Calculated properties

* Al3Ni2 (P-3m1), zirconium diffusion via vacancies, substitutional on the Al site, paired with an Al vacancy, chemical potentials limited by the elemental phases or spontaneous vacancy formation, competing compounds neglected: r2SCAN (remark: this method missed its lab check; an upper bound; diffusion in real samples may be far faster) activation energy of diffusion with equilibrium vacancies (Ni-rich) 2.75 eV, activation energy of diffusion with equilibrium vacancies (Al-rich) 3.81 eV